Relaxed structures from a DFT study of B substituting for Si at the coincidence interface of tetragonal MoSi2(110) with O-terminated α-quartz SiO2(0001)

They can include metastable forms and reference structures, such as a clean host or a free molecule. Learned potentials proposed many of the starting structures, and made any amorphous part.

A slab (BMo47O84Si128, net moment 1.7 μB), relaxed in r2SCAN with the first 48 atoms held:
260
Lattice="13.5521 0 0 6.7438 11.755 0 0 0 35.76" pbc="T T F"
Si 11.735 5.017 15.068
Si 16.52 6.663 15.313
Si 7.005 3.799 15.428
Si 12.997 10.16 15.391
Si 10.858 0.272 15.528
Si 2.146 1.629 15.549
O 11.549 3.495 15.582
Si 7.978 8.313 15.636
O 16.354 5.294 16.173
O 13.618 8.91 16.209
O 2.365 0.235 16.319
O 11.591 6.006 16.345
O 16.378 7.924 16.29
O 7.434 2.557 16.372
O 6.739 5.064 16.422
O 17.234 10.795 16.534
O 12.468 11.173 16.567
O 11.331 1.356 16.683
O 1.94 2.75 16.739
O 8.478 7.139 16.692
O 7.2 9.367 16.652
Si 11.523 3.014 17.177
Si 16.282 5.297 17.862
Si 13.972 9.064 17.891
Si 16.12 10.508 17.946
Si 11.7 5.409 17.984
Si 7.162 2.565 18.054
Si 7.144 5.148 18.103
Si 9.457 6.569 18.131
Si 7.121 10.484 18.069
Si 11.685 10.558 18.084
Mo 9.457 11.721 18.245
Si 2.705 2.8 18.276
Mo 13.926 4.008 18.313
Mo 7.139 7.89 18.349
Mo 16.287 7.909 18.286
Mo 18.447 11.67 18.331
Mo 7.171 0.005 18.384
Mo 4.936 3.928 18.43
Mo 9.439 3.941 18.351
Si 13.987 6.564 18.393
Mo 11.673 7.933 18.424
Si 9.317 1.348 18.528
Si 4.974 1.372 18.454
Si 4.962 6.47 18.463
Si 9.544 9.224 18.472
Si 18.451 9.164 18.571
Si 13.327 1.708 18.715
O 4.024 2.937 6.504
O 4.989 1.68 6.694
O 5.432 7.737 6.849
O 13.778 0.621 6.864
O 8.919 5.307 6.888
O 11.011 8.505 6.966
O 15.118 11.376 7.111
O 15.071 5.354 7.186
O 7.625 11.165 7.712
Si 4.433 2.474 7.998
O 8.364 6.199 8.114
O 17.593 9.541 8.066
O 11.448 7.612 8.236
O 15.631 4.367 8.33
Si 5.092 8.261 8.331
Si 9.084 4.772 8.405
O 16.233 9.173 8.428
Si 13.543 0.543 8.461
Si 10.576 8.973 8.453
Si 15.375 10.633 8.485
Si 14.599 5.571 8.722
O 5.463 3.337 8.877
O 3.412 1.698 8.963
O 8.159 3.58 8.966
O 9.072 8.887 8.959
O 12.116 0.208 9.077
O 10.513 4.7 9.115
O 6.393 8.832 9.11
O 13.119 5.205 9.178
O 11.341 10.192 9.187
O 4.342 7.204 9.308
O 14.039 10.123 9.261
O 14.304 1.573 9.438
O 16.224 11.606 9.485
O 15.194 6.766 9.619
Si 6.766 3.546 9.8
Si 7.78 8.753 9.908
Si 11.768 5.09 10.047
Si 2.236 1.771 10.059
Si 12.686 10.219 10.106
Si 10.922 0.046 10.151
Si 16.656 7.012 10.31
O 6.632 4.961 10.566
O 7.83 7.365 10.738
O 2.294 3.212 10.772
O 11.477 6.483 10.823
O 6.848 2.329 10.855
O 7.867 10.004 10.942
O 10.853 1.419 10.995
O 12.667 11.582 10.985
O 2.451 0.581 11.143
O 11.971 3.878 11.108
O 3.408 5.647 11.139
O 12.582 8.937 11.09
O 17.998 10.54 11.131
O 16.55 8.273 11.329
Si 7.289 6.072 11.53
Si 6.501 1.085 11.81
Si 2.723 4.359 11.815
Si 12.043 7.617 11.83
Si 11.324 2.637 11.919
Si 8.501 11.105 11.929
Si 17.297 9.468 12.122
O 8.597 5.426 12.243
O 14.886 4.815 12.51
O 7.886 0.675 12.558
O 6.135 6.493 12.579
O 13.297 7.004 12.636
O 10.003 3.182 12.69
O 3.808 3.744 12.832
O 10.809 8.065 12.8
O 7.254 11.656 12.808
O 5.368 1.55 12.883
O 12.453 2.07 12.94
O 9.653 10.463 12.877
O 16.199 10.274 13.01
O 18.446 8.814 13.075
Si 9.337 4.505 13.334
Si 14.189 5.934 13.438
Si 15.331 11.476 13.646
Si 13.249 0.923 13.745
Si 4.571 2.664 13.742
Si 5.54 7.469 13.714
Si 10.367 9.302 13.742
O 10.549 5.35 14.017
O 15.357 6.736 14.197
O 8.23 4.088 14.431
O 13.206 5.151 14.447
O 11.713 9.812 14.478
O 14.146 10.862 14.539
O 12.171 0.047 14.615
O 9.581 0.607 14.607
O 4.424 6.69 14.581
O 6.829 7.838 14.639
O 14.324 1.654 14.71
O 3.457 1.944 14.669
O 5.636 3.469 14.654
O 9.278 8.839 14.868
Mo 1.569 1.974 20.506
Si 8.335 3.292 20.511
Si 12.818 3.397 20.533
Si 6.065 4.567 20.549
Si 10.571 4.593 20.458
Si 15.082 4.617 20.506
Si 10.584 7.221 20.544
Si 15.123 7.235 20.527
Si 8.281 8.5 20.546
Si 12.828 8.546 20.521
Si 8.32 11.128 20.5
Si 12.835 11.111 20.513
Si 17.316 11.126 20.493
Si 8.295 0.642 20.614
Si 3.797 0.655 20.561
Mo 6.052 1.976 20.63
Mo 10.599 1.964 20.595
Si 3.816 3.317 20.584
Mo 3.804 5.92 20.629
Mo 8.318 5.917 20.557
Mo 12.842 5.934 20.571
Si 6.077 7.204 20.588
Si 17.303 8.509 20.626
Mo 6.066 9.817 20.622
Mo 10.554 9.835 20.636
Mo 15.093 9.819 20.619
Si 12.84 0.566 20.673
Mo 2.674 0.041 22.837
Mo 11.727 0.028 22.84
Si 4.949 1.336 22.816
Si 9.478 1.343 22.787
Si 14.001 1.35 22.813
Si 2.667 2.638 22.837
Si 7.186 2.633 22.842
Si 11.711 2.645 22.83
Mo 9.453 3.943 22.811
Mo 13.972 3.939 22.81
Si 7.199 5.255 22.813
Si 11.711 5.263 22.789
Si 4.918 6.544 22.831
Si 9.425 6.548 22.785
Si 13.955 6.56 22.779
Mo 11.7 7.864 22.83
Si 9.444 9.174 22.817
Si 13.967 9.183 22.796
Si 18.486 9.173 22.823
Si 7.183 10.465 22.84
Si 11.7 10.478 22.841
Si 16.2 10.469 22.803
Mo 7.205 0.031 22.863
Mo 4.932 3.941 22.858
Si 16.229 5.251 22.855
Mo 7.181 7.866 22.856
Mo 16.225 7.863 22.862
Si 10.555 4.595 25.037
Si 3.785 0.651 25.076
Si 8.322 0.689 25.126
Si 12.858 0.723 25.067
Mo 1.557 1.989 25.082
Mo 6.053 1.974 25.123
Mo 10.606 2.006 25.095
Si 8.325 3.303 25.064
Si 12.855 3.312 25.133
Si 6.046 4.573 25.124
Si 15.097 4.588 25.137
Mo 3.801 5.897 25.109
Mo 8.3 5.912 25.085
Mo 12.852 5.912 25.06
Si 6.054 7.207 25.126
Si 10.582 7.211 25.076
Si 15.119 7.24 25.058
Si 8.319 8.504 25.107
Si 12.82 8.514 25.069
Si 17.366 8.54 25.127
Mo 6.044 9.824 25.098
Mo 10.569 9.813 25.072
Mo 15.085 9.836 25.086
Si 8.275 11.109 25.113
Si 12.83 11.14 25.144
Si 17.349 11.137 25.065
Si 3.813 3.285 25.175
B 6.943 10.637 27.021
Mo 11.754 0.04 27.229
Mo 9.458 3.964 27.222
Si 11.629 5.223 27.205
Si 14.013 6.631 27.243
Mo 7.221 0.041 27.348
Si 7.258 2.656 27.304
Si 7.143 5.222 27.348
Mo 11.756 7.786 27.264
Mo 7.209 7.939 27.329
Mo 16.25 7.999 27.301
Si 9.576 9.075 27.34
Si 13.925 9.228 27.306
Si 16.256 10.625 27.274
Mo 9.301 11.654 27.268
Si 4.862 1.139 27.354
Si 2.629 2.39 27.391
Mo 4.928 3.877 27.408
Mo 13.954 4.022 27.362
Si 16.266 5.476 27.395
Si 9.495 6.543 27.373
Si 4.936 6.559 27.445
Si 11.643 10.375 27.385
Si 13.989 1.282 27.464
Si 9.51 1.412 27.483
Mo 11.758 2.633 27.504
Mo 18.581 9.196 27.557
Si 7.866 10.023 28.715
Si 2.682 3.934 29.08
Si 12.835 5.811 29.133
Si 5.991 2.06 29.169
Si 15.406 9.506 29.202
Si 8.308 5.873 29.259

A slab (Mo47O84Si129, net moment 1.5 μB), relaxed in r2SCAN with the first 48 atoms held:
260
Lattice="13.5521 0 0 6.7438 11.755 0 0 0 35.76" pbc="T T F"
Si 11.735 5.017 15.068
Si 16.52 6.663 15.313
Si 7.005 3.799 15.428
Si 12.997 10.16 15.391
Si 10.858 0.272 15.528
Si 2.146 1.629 15.549
O 11.549 3.495 15.582
Si 7.978 8.313 15.636
O 16.354 5.294 16.173
O 13.618 8.91 16.209
O 2.365 0.235 16.319
O 11.591 6.006 16.345
O 16.378 7.924 16.29
O 7.434 2.557 16.372
O 6.739 5.064 16.422
O 17.234 10.795 16.534
O 12.468 11.173 16.567
O 11.331 1.356 16.683
O 1.94 2.75 16.739
O 8.478 7.139 16.692
O 7.2 9.367 16.652
Si 11.523 3.014 17.177
Si 16.282 5.297 17.862
Si 13.972 9.064 17.891
Si 16.12 10.508 17.946
Si 11.7 5.409 17.984
Si 7.162 2.565 18.054
Si 7.144 5.148 18.103
Si 9.457 6.569 18.131
Si 7.121 10.484 18.069
Si 11.685 10.558 18.084
Mo 9.457 11.721 18.245
Si 2.705 2.8 18.276
Mo 13.926 4.008 18.313
Mo 7.139 7.89 18.349
Mo 16.287 7.909 18.286
Mo 18.447 11.67 18.331
Mo 7.171 0.005 18.384
Mo 4.936 3.928 18.43
Mo 9.439 3.941 18.351
Si 13.987 6.564 18.393
Mo 11.673 7.933 18.424
Si 9.317 1.348 18.528
Si 4.974 1.372 18.454
Si 4.962 6.47 18.463
Si 9.544 9.224 18.472
Si 18.451 9.164 18.571
Si 13.327 1.708 18.715
O 4.01 2.946 6.504
O 4.978 1.691 6.685
O 5.431 7.739 6.85
O 13.776 0.626 6.862
O 8.92 5.313 6.885
O 11.01 8.504 6.966
O 15.114 11.376 7.11
O 15.076 5.348 7.19
O 7.626 11.171 7.709
Si 4.431 2.482 7.995
O 8.366 6.207 8.11
O 17.595 9.545 8.064
O 11.45 7.615 8.238
O 15.634 4.367 8.339
Si 5.094 8.266 8.332
Si 9.086 4.78 8.402
O 16.236 9.177 8.43
Si 13.546 0.549 8.46
Si 10.579 8.977 8.452
Si 15.377 10.637 8.485
Si 14.602 5.573 8.724
O 5.468 3.345 8.866
O 3.419 1.703 8.967
O 8.162 3.589 8.965
O 9.076 8.895 8.961
O 12.121 0.213 9.08
O 10.516 4.707 9.11
O 6.397 8.839 9.106
O 13.122 5.21 9.181
O 11.346 10.198 9.181
O 4.347 7.212 9.313
O 14.044 10.128 9.268
O 14.309 1.58 9.434
O 16.228 11.612 9.481
O 15.197 6.772 9.616
Si 6.767 3.547 9.795
Si 7.782 8.753 9.907
Si 11.769 5.091 10.046
Si 2.24 1.772 10.06
Si 12.687 10.221 10.106
Si 10.925 0.047 10.151
Si 16.658 7.015 10.31
O 6.629 4.956 10.574
O 7.83 7.359 10.726
O 6.849 2.322 10.839
O 2.299 3.207 10.781
O 11.477 6.479 10.83
O 10.853 1.415 11.002
O 7.868 9.995 10.952
O 12.664 11.579 10.993
O 2.45 0.575 11.136
O 11.971 3.875 11.102
O 3.409 5.646 11.134
O 12.578 8.934 11.082
O 17.999 10.536 11.126
O 16.549 8.271 11.335
Si 7.286 6.074 11.528
Si 6.496 1.089 11.807
Si 2.717 4.365 11.816
Si 12.038 7.621 11.831
Si 11.323 2.638 11.919
Si 8.498 11.105 11.93
Si 17.296 9.471 12.123
O 8.593 5.433 12.247
O 14.874 4.829 12.494
O 7.878 0.686 12.565
O 6.132 6.504 12.573
O 13.289 7.017 12.649
O 10.001 3.187 12.686
O 10.8 8.073 12.793
O 7.249 11.662 12.802
O 5.357 1.567 12.868
O 12.451 2.076 12.944
O 3.792 3.761 12.852
O 9.649 10.473 12.886
O 16.195 10.283 13.001
O 18.441 8.821 13.082
Si 9.336 4.509 13.334
Si 14.185 5.94 13.437
Si 15.328 11.481 13.645
Si 13.247 0.926 13.744
Si 4.566 2.672 13.743
Si 5.538 7.474 13.715
Si 10.364 9.307 13.743
O 10.549 5.352 14.017
O 15.357 6.734 14.196
O 8.231 4.088 14.432
O 13.206 5.149 14.447
O 11.714 9.811 14.478
O 14.146 10.862 14.54
O 12.171 0.049 14.614
O 9.581 0.608 14.608
O 4.424 6.691 14.581
O 6.829 7.839 14.638
O 14.325 1.654 14.709
O 3.459 1.942 14.672
O 5.637 3.47 14.652
O 9.279 8.84 14.87
Mo 1.568 1.972 20.51
Si 8.335 3.292 20.508
Si 12.818 3.396 20.533
Si 6.064 4.568 20.546
Si 10.571 4.593 20.455
Si 15.08 4.617 20.505
Si 10.584 7.222 20.543
Si 15.123 7.236 20.524
Si 8.281 8.502 20.547
Si 12.828 8.547 20.519
Si 8.318 11.128 20.504
Si 12.834 11.111 20.512
Si 17.316 11.127 20.494
Si 8.295 0.643 20.613
Si 3.796 0.655 20.558
Mo 6.051 1.976 20.628
Mo 10.6 1.963 20.597
Si 3.814 3.317 20.582
Mo 3.804 5.921 20.628
Mo 8.318 5.919 20.556
Mo 12.841 5.934 20.569
Si 6.077 7.206 20.59
Si 17.304 8.511 20.627
Mo 6.066 9.818 20.627
Mo 10.552 9.836 20.638
Mo 15.093 9.82 20.618
Si 12.839 0.567 20.678
Mo 2.675 0.042 22.844
Si 4.947 1.337 22.812
Si 9.478 1.343 22.787
Si 13.996 1.351 22.824
Si 2.664 2.639 22.834
Si 7.186 2.636 22.834
Si 11.71 2.645 22.833
Mo 9.451 3.944 22.807
Mo 13.97 3.938 22.809
Si 7.198 5.258 22.808
Si 11.71 5.263 22.784
Si 16.227 5.251 22.849
Si 4.918 6.547 22.83
Si 9.424 6.55 22.782
Si 13.952 6.561 22.773
Mo 11.699 7.866 22.828
Si 9.443 9.174 22.823
Si 13.966 9.183 22.794
Si 18.488 9.175 22.837
Si 11.701 10.478 22.837
Si 16.201 10.47 22.804
Mo 7.204 0.032 22.86
Mo 11.727 0.029 22.851
Mo 4.93 3.943 22.853
Mo 7.182 7.867 22.863
Mo 16.223 7.864 22.856
Si 7.18 10.464 22.851
Si 10.554 4.596 25.027
Si 15.114 7.237 25.039
Si 3.792 0.658 25.082
Si 8.319 0.692 25.119
Si 12.851 0.716 25.092
Mo 1.556 1.99 25.092
Mo 6.055 1.983 25.108
Mo 10.6 2.013 25.096
Si 8.321 3.306 25.054
Si 12.849 3.309 25.141
Si 6.043 4.579 25.111
Si 15.091 4.59 25.13
Mo 3.797 5.892 25.099
Mo 8.301 5.915 25.08
Mo 12.85 5.911 25.05
Si 6.053 7.207 25.142
Si 10.586 7.214 25.064
Si 8.309 8.504 25.134
Si 12.828 8.515 25.072
Si 17.365 8.539 25.108
Mo 6.032 9.815 25.114
Mo 10.57 9.815 25.08
Mo 15.081 9.835 25.082
Si 8.305 11.123 25.103
Si 12.832 11.143 25.136
Si 17.343 11.139 25.078
Si 3.812 3.289 25.164
Mo 9.446 3.977 27.22
Si 11.63 5.228 27.187
Si 14.023 6.626 27.232
Mo 7.204 0.06 27.337
Mo 11.678 0.097 27.257
Si 4.878 1.174 27.33
Si 7.242 2.668 27.288
Si 7.141 5.226 27.333
Si 9.503 6.539 27.343
Mo 11.774 7.78 27.263
Mo 16.257 7.982 27.262
Si 9.615 9.048 27.336
Si 13.948 9.232 27.338
Si 7.015 10.617 27.32
Si 16.214 10.636 27.284
Mo 9.359 11.688 27.289
Si 2.648 2.423 27.387
Mo 4.93 3.884 27.393
Mo 13.949 4.029 27.362
Si 16.256 5.462 27.382
Si 4.94 6.534 27.439
Mo 7.202 7.88 27.366
Si 11.678 10.388 27.377
Si 9.467 1.431 27.484
Si 13.978 1.373 27.475
Mo 11.719 2.658 27.532
Mo 18.473 9.156 27.606
Si 2.685 3.949 29.099
Si 12.816 5.83 29.12
Si 8.283 9.815 29.061
Si 5.993 2.065 29.166
Si 8.332 5.868 29.24
Si 15.486 9.442 29.233

A slab (BMo47O84Si128, net moment 1.7 μB), relaxed in r2SCAN with the first 48 atoms held:
260
Lattice="13.5521 0 0 6.7438 11.755 0 0 0 35.76" pbc="T T F"
Si 11.735 5.017 15.068
Si 16.52 6.663 15.313
Si 7.005 3.799 15.428
Si 12.997 10.16 15.391
Si 10.858 0.272 15.528
Si 2.146 1.629 15.549
O 11.549 3.495 15.582
Si 7.978 8.313 15.636
O 16.354 5.294 16.173
O 13.618 8.91 16.209
O 2.365 0.235 16.319
O 11.591 6.006 16.345
O 16.378 7.924 16.29
O 7.434 2.557 16.372
O 6.739 5.064 16.422
O 17.234 10.795 16.534
O 12.468 11.173 16.567
O 11.331 1.356 16.683
O 1.94 2.75 16.739
O 8.478 7.139 16.692
O 7.2 9.367 16.652
Si 11.523 3.014 17.177
Si 16.282 5.297 17.862
Si 13.972 9.064 17.891
Si 16.12 10.508 17.946
Si 11.7 5.409 17.984
Si 7.162 2.565 18.054
Si 7.144 5.148 18.103
Si 9.457 6.569 18.131
Si 7.121 10.484 18.069
Si 11.685 10.558 18.084
Mo 9.457 11.721 18.245
Si 2.705 2.8 18.276
Mo 13.926 4.008 18.313
Mo 7.139 7.89 18.349
Mo 16.287 7.909 18.286
Mo 18.447 11.67 18.331
Mo 7.171 0.005 18.384
Mo 4.936 3.928 18.43
Mo 9.439 3.941 18.351
Si 13.987 6.564 18.393
Mo 11.673 7.933 18.424
Si 9.317 1.348 18.528
Si 4.974 1.372 18.454
Si 4.962 6.47 18.463
Si 9.544 9.224 18.472
Si 18.451 9.164 18.571
Si 13.327 1.708 18.715
O 4.01 2.947 6.503
O 4.979 1.693 6.685
O 5.431 7.741 6.85
O 13.775 0.627 6.862
O 8.918 5.319 6.884
O 11.008 8.505 6.968
O 15.113 11.376 7.11
O 15.076 5.347 7.191
O 7.625 11.173 7.709
Si 4.429 2.484 7.994
O 8.365 6.211 8.111
O 17.595 9.546 8.065
O 11.447 7.617 8.241
O 15.632 4.366 8.341
Si 5.094 8.266 8.332
Si 9.084 4.783 8.4
O 16.235 9.179 8.431
Si 13.545 0.551 8.46
Si 10.577 8.981 8.453
Si 15.376 10.639 8.485
Si 14.601 5.573 8.724
O 5.464 3.349 8.866
O 3.418 1.704 8.966
O 8.159 3.592 8.962
O 9.075 8.9 8.963
O 12.12 0.217 9.081
O 10.514 4.708 9.109
O 6.395 8.84 9.108
O 13.119 5.213 9.178
O 11.346 10.202 9.18
O 4.346 7.211 9.312
O 14.043 10.13 9.268
O 14.308 1.582 9.434
O 16.227 11.614 9.481
O 15.197 6.771 9.617
Si 6.765 3.547 9.793
Si 7.781 8.753 9.908
Si 11.768 5.09 10.045
Si 2.24 1.771 10.059
Si 12.686 10.221 10.107
Si 10.924 0.046 10.152
Si 16.658 7.014 10.31
O 6.628 4.953 10.578
O 7.83 7.356 10.723
O 6.848 2.318 10.833
O 2.3 3.204 10.785
O 11.476 6.476 10.832
O 10.852 1.412 11.007
O 7.865 9.991 10.957
O 12.664 11.576 10.998
O 2.45 0.571 11.132
O 11.971 3.872 11.097
O 3.41 5.645 11.133
O 12.576 8.932 11.079
O 17.999 10.534 11.123
O 16.55 8.27 11.336
Si 7.285 6.074 11.528
Si 6.495 1.09 11.806
Si 2.717 4.365 11.817
Si 12.037 7.62 11.831
Si 11.323 2.638 11.918
Si 8.498 11.105 11.931
Si 17.295 9.471 12.122
O 8.592 5.436 12.25
O 14.873 4.831 12.492
O 7.877 0.69 12.568
O 6.13 6.508 12.572
O 13.288 7.019 12.65
O 10.001 3.19 12.684
O 10.8 8.074 12.793
O 7.249 11.665 12.801
O 5.356 1.571 12.865
O 12.451 2.079 12.945
O 3.79 3.765 12.856
O 9.648 10.474 12.887
O 16.193 10.285 12.998
O 18.44 8.823 13.084
Si 9.336 4.51 13.334
Si 14.184 5.941 13.437
Si 15.327 11.482 13.645
Si 13.247 0.928 13.744
Si 4.564 2.674 13.743
Si 5.537 7.475 13.715
Si 10.364 9.307 13.743
O 10.548 5.353 14.018
O 15.357 6.733 14.196
O 8.229 4.088 14.43
O 13.205 5.149 14.445
O 11.713 9.811 14.478
O 14.146 10.862 14.539
O 12.171 0.05 14.614
O 9.581 0.608 14.608
O 4.425 6.692 14.582
O 6.829 7.839 14.638
O 14.324 1.655 14.71
O 3.458 1.941 14.671
O 5.636 3.469 14.655
O 9.279 8.84 14.87
Mo 1.567 1.972 20.509
Si 8.337 3.291 20.511
Si 12.815 3.396 20.528
Si 6.065 4.567 20.542
Si 10.573 4.593 20.453
Si 15.079 4.618 20.501
Si 10.586 7.223 20.541
Si 15.123 7.237 20.526
Si 8.279 8.501 20.543
Si 12.83 8.549 20.52
Si 8.317 11.128 20.5
Si 12.837 11.112 20.515
Si 17.315 11.124 20.496
Si 8.296 0.641 20.617
Si 3.797 0.655 20.557
Mo 6.053 1.976 20.631
Mo 10.599 1.962 20.601
Si 3.816 3.318 20.577
Mo 3.804 5.922 20.626
Mo 8.318 5.917 20.555
Mo 12.84 5.934 20.57
Si 6.075 7.205 20.585
Si 17.301 8.511 20.631
Mo 6.063 9.818 20.629
Mo 10.553 9.838 20.639
Mo 15.093 9.821 20.628
Si 12.835 0.566 20.677
Mo 2.673 0.046 22.842
Si 4.952 1.338 22.816
Si 9.477 1.341 22.801
Si 13.992 1.353 22.818
Si 2.668 2.642 22.805
Si 7.189 2.632 22.839
Si 11.704 2.642 22.831
Mo 9.456 3.942 22.81
Mo 13.97 3.94 22.801
Si 7.198 5.252 22.795
Si 11.714 5.263 22.787
Si 16.226 5.258 22.838
Si 4.914 6.546 22.824
Si 9.428 6.549 22.773
Si 13.952 6.563 22.777
Mo 11.702 7.869 22.826
Si 9.443 9.176 22.808
Si 13.968 9.184 22.807
Si 18.484 9.172 22.842
Si 7.177 10.463 22.847
Si 11.701 10.482 22.844
Si 16.199 10.468 22.815
Mo 7.206 0.032 22.873
Mo 11.724 0.026 22.854
Mo 4.931 3.943 22.853
Mo 7.178 7.863 22.856
Mo 16.218 7.862 22.872
Si 10.58 4.617 25.042
Si 10.598 7.225 25.047
Si 3.793 0.661 25.079
Si 8.326 0.689 25.14
Si 12.838 0.68 25.087
Mo 1.554 2.002 25.074
Mo 6.061 1.985 25.124
Mo 10.604 1.994 25.109
Si 8.34 3.3 25.054
Si 12.816 3.284 25.13
Si 6.044 4.577 25.108
Si 15.089 4.608 25.074
Mo 3.788 5.891 25.1
Mo 8.326 5.89 25.058
Mo 12.826 5.895 25.067
Si 6.047 7.194 25.126
Si 15.09 7.239 25.092
Si 8.305 8.495 25.082
Si 12.816 8.516 25.083
Si 17.361 8.519 25.124
Mo 6.029 9.816 25.124
Mo 10.557 9.823 25.076
Mo 15.081 9.839 25.11
Si 8.298 11.124 25.101
Si 17.355 11.135 25.098
Si 3.821 3.301 25.152
Si 12.834 11.145 25.153
B 11.834 4.866 26.854
Si 13.932 1.533 27.232
Mo 9.552 3.999 27.217
Si 9.413 6.706 27.192
Mo 11.78 0.08 27.329
Si 2.702 2.456 27.336
Si 7.268 2.671 27.298
Mo 13.98 4.029 27.255
Si 7.185 5.191 27.31
Si 13.88 6.583 27.332
Mo 7.164 7.773 27.274
Mo 11.672 7.832 27.253
Mo 16.232 7.998 27.287
Si 13.899 9.229 27.338
Si 16.234 10.662 27.311
Mo 9.336 11.724 27.283
Mo 7.221 0.061 27.355
Si 4.895 1.174 27.353
Si 9.532 1.416 27.439
Mo 4.942 3.884 27.392
Si 16.19 5.498 27.374
Si 4.909 6.528 27.447
Si 9.474 9.164 27.363
Si 7.206 10.241 27.358
Si 11.611 10.404 27.377
Mo 18.43 9.176 27.62
Mo 11.701 2.73 27.731
Si 11.007 5.689 28.651
Si 2.54 3.943 29.049
Si 0.401 0.092 29.062
Si 5.997 2.108 29.183
Si 8.526 5.801 29.233
Si 15.4 9.509 29.226
